* HfPd<sub>3</sub>Au<sub>2</sub> [Cmmm]: DFT (r2SCAN) field gradient's asymmetry (Hf) 0.03, field gradient Vzz (Au) -10.9 ×10²¹ V/m², field gradient's asymmetry (Au) 0.04
* Sc2AuGa [P4/mmm]: DFT (r2SCAN) quadrupole coupling size (Au) 20.9 MHz, highest NQR line (Au) 10.5 MHz
* InPO<sub>4</sub>(011) [Cmcm]/K<sub>2</sub>S<sub>3</sub>(010) [Cmc2<sub>1</sub>] stack: r2SCAN+rVV10 work of separation 0.78 J/m²
* Tl<sub>3</sub>CuNb<sub>2</sub>Se<sub>12</sub> [P2<sub>1</sub>/c], using the r2SCAN-rVV10 relaxed structure: G0W0 and the Wannier-Mott model, for the lowest exciton, which may be dark or indirect (remark: with the binding by the Wannier–Mott model) theoretical optical gap 1.63 eV